Simulation summary

Al(C2H5)3F adsorbed on the Al/Ru termination of RuAl(110) was studied in rev-vdW-DF2 (remark: this method missed its lab check; a bond is so stretched that an adsorbate may be little more than its pieces; some starts fell apart, so it may be short-lived), where its formation energy (against Al(s), CH4(g), HF(g) and H2(g)) equals 0.89 eV.

the reaction RhCl(CO)2* → RhCl(CO)* + CO* on Si-terminated MnP-type RhSi(011) (axes b < a < c) precovered with 12.6 H per nm² (1.58 nm² cell) was studied in harmonic transition-state theory on r2SCAN+rVV10//rev-vdW-DF2 (remark: the same calculation in rev-vdW-DF2 missed its lab check on clean surfaces' barriers; the layer rearranges into a higher form than its reference, and a lower one may exist; it may split as it lands; the barrier may be too high, as the path starts above the reactants' lowest state; the saddle has no imaginary mode on a rigid slab; may be too fast, as any rise to the separated fragments isn't counted), where its log10 of the forward rate constant in s⁻¹ (200 °C) equals -3.3, its log10 of the forward rate constant in s⁻¹ (300 °C) equals -0.5 and its log10 of the forward rate constant in s⁻¹ (400 °C) equals 1.4.

cyclo[C(CH2CH3)(SiI)CHCHCHCH]_ads → cyclo[C(CH2CH3)(Si)CHCHCHCH]_ads + I_ads at the Co/Si-terminated CoSi2(110) surface was studied in harmonic transition-state theory on rev-vdW-DF2 (remark: this method missed its lab check on barriers), where its log10 of the forward rate constant in s⁻¹ (200 °C) equals 8.4, its log10 of the forward rate constant in s⁻¹ (300 °C) equals 9.3, its log10 of the forward rate constant in s⁻¹ (400 °C) equals 9.9 and its log10 of the backward rate constant in s⁻¹ (300 °C, per site at unit coverages) equals 5.7.

zinc blende Al0.67Sc0.33N with Zn on 2.08% of the cation sites and O on 2.08% of the anion sites (stress-free, one quasi-random Al31Sc16ZnN47O cell) was studied in HSE06 on r2SCAN+rVV10 geometries (remark: not checked against measurements), where its highest filled level relative to the wurtzite phase's (aligned at the anions) equals -0.16 eV and its lowest empty level relative to the wurtzite phase's (aligned at the anions) equals -0.74 eV.

Within r2SCAN+rVV10, a gain peak (mostly the umbrella of CH3 bonded to C) in the infrared difference spectrum (after less before, reacting groups only, field normal to the surface, 20 cm-1 line width) of the step N-H* + Mo(NtBu)2(NMe2)2 → N-Mo(NtBu)2(NMe2)* + HNMe2 on β-Si3N4(0001) with 6.0 NH2 and 6.0 NH per nm² (1.5 nm² cell) (remark: not checked against measurements; the product may have lower forms) is found to have an infrared intensity gained (per cell, as that of one line of the same height) of 9.9 km/mol.

One impact of a neutral 25 eV Ne atom on bare W(110) (incident along the normal, aimed at a point 0.1 Å from the highest W atom, on a line that passes 0.10 Å from W at the top and 1.48 Å from W 2.1 Å below the top, slab at 0 K, depths below the host's highest atom, negative above it) was studied in r2SCAN molecular dynamics (remark: one trajectory, not a mean), where its gain in potential energy (at 0.8 fs) equals -0.02 eV, its gain in potential energy (at 5 fs) equals 0.00 eV, its gain in potential energy (at 9.3 fs) equals 0.20 eV, its gain in potential energy (at 13.5 fs) equals 2.31 eV, its gain in potential energy (at 19.1 fs) equals 22.75 eV and its gain in potential energy (at 21.7 fs) equals 10.01 eV.

an N dangling bond (backed by two Si) near the interface of Si3N4 on the polar faces of Al0.25Ga0.75N (5.4 Å into the amorphous Si3N4 from interface 1, the metal face, (0001), of Al0.25Ga0.75N against Si3N4) was studied in TASK (remark: one site in one model; shallow levels aren't counted), where its stable charge with the Fermi level at the VBM of Al0.25Ga0.75N equals 1 e and its stable charge with the Fermi level at the CBM of Al0.25Ga0.75N equals -1 e.

A suspended (110)-oriented film, 0.22 nm in thickness, of tetragonal Os2Al3 (I4/mmm, tetragonal) (1 monolayer) was studied in PBEsol on rescaled r2SCAN geometries, where its density of states at the Fermi level equals 0.814 states/(eV atom).

an Al(C2H5)3 adsorbate on Al-terminated Al3Ta(110) bearing 5.0 I atoms nm⁻² (periodic surface cell of 1.4 square nanometres) was studied in RPBE//rev-vdW-DF2 (remark: the same calculation in rev-vdW-DF2 missed its lab check on clean surfaces; an adsorbed state may be short-lived; it may split as it lands; it binds differently on the clean surface), where its change in adsorption energy from the clean surface (positive if weaker) equals 0.34 eV.

A complex of F on the O site and La on the Zr site in tetragonal ZrSiO4 (I41/amd, tetragonal) (charge +1, spin 1/2, about C1 symmetry, nucleus: O with 1 Si at 1.66 Å and 2 Zr at 2.21 to 2.30 Å, 2.26 Å from the atom with the most spin) was studied in PBEsol on HSE06 geometries (remark: the defect's images may have set the spin's place; the sign means little, as η is near 1), where its quadrupole coupling eQVzz/h of ¹⁷O equals 3.47 MHz.

Within transition-state theory on HSE06-D3(BJ)//r2SCAN+rVV10 with a CCSD(T) cluster correction, the etch step (*C)3Si• + BCl3(g) → (*C)3SiCl + BCl2(g) (the dangling bond taking Cl from BCl3) on 4H-SiC(0001) with a monolayer of H (one on each outermost Si atom) (lateral cell size: 0.98 nm²) (remark: this method missed its lab check on barriers; on the hexagonally stacked one of this polytype's two terraces; semilocal DFT tends to lower or remove radicals' barriers) is found to have a log10 of the rate of crossing the barrier in s⁻¹ (from the gas at 1 Torr, per free site, 25 °C) of -5.3, a log10 of the rate of crossing the barrier in s⁻¹ (from the gas at 1 Torr, per free site, 250 °C) of -2.2, a log10 of the rate of crossing the barrier in s⁻¹ (from the gas at 1 Torr, per free site, 600 °C) of -0.3, a log10 of the rate constant of crossing the barrier in s⁻¹ (from the adsorbed state, 25 °C) of -0.2, a log10 of the rate constant of crossing the barrier in s⁻¹ (from the adsorbed state, 250 °C) of 5.2 and a log10 of the rate constant of crossing the barrier in s⁻¹ (from the adsorbed state, 600 °C) of 8.0.

An ordered monolayer of the alcohol C12H26O (R-OH → RO* + ½ H2, R = dodecyl) on bare NiAl(110) (3.46 molecules per nm², 2 per cell) was studied in optB88-vdW on rev-vdW-DF2 geometries (remark: not checked against measurements), where its reaction energy per molecule (from the uncoated surface and the gas, negative if favourable) equals -2.26 eV.

an O vacancy with added H and F near the interface of HfO2/SiO2 on Si0.75Ge0.25(001) strained to Si (0.1 Å into the amorphous SiO2 from interface 1, the upper (001) face of Si0.75Ge0.25 against SiO2) was studied in HISS (remark: one site in one model; shallow levels aren't counted), where its stable charge across the gap of Si0.75Ge0.25 equals 0.00 e.

Within r2SCAN-D4/SMD//B3LYP-D4, the process HOCl + SiH(OH)(SiH3)2 → HCl + SiH(OH)(SiH3)(OSiH3) in the aqueous phase (1 M in pure H2O, no dissociation, no explicit solvent waters) (remark: checked against only a few measurements) is found to have a Gibbs energy of reaction at 25 °C of -432.7 kJ/mol.

Within ωB97M-V/SMD//B3LYP-D4, the second transition state in the aqueous oxidation of the Si-H bond of Si(SiH3)(OH)2-H (a cluster model of silicon) by ClO⁻ (3 further explicit waters, etchant at 1 mol/L, multistep oxidation; at this point: H-O forms, Si-H breaks and O-Cl breaks) is found to have a Si-H Wiberg bond order (bond to the leaving group) of 0.60, an intrinsic atomic orbital charge on the central Si of 1.28 e and an intrinsic atomic orbital charge on the leaving H of -0.20 e.

An O atom (bonded to 2 In, 1 Ga and 1 Zn; to 1 In, 1 Ga and 1 Zn without the defect; 2.74 Å from the defect) at interstitial H (charge -1; as H on metal; nearest metals In at 1.8 Å, In at 2.2 Å, Zn at 2.8 Å, In at 3.2 Å and Ga at 3.4 Å) in amorphous 3:2:1 indium-gallium-zinc oxide was studied in r²SCAN (remark: such values missed their lab check; a learned potential made the glass; usually not the lowest form at this charge), where its quadrupole coupling C_Q of ¹⁷O equals -4.54 MHz and its field-gradient asymmetry η equals 0.06.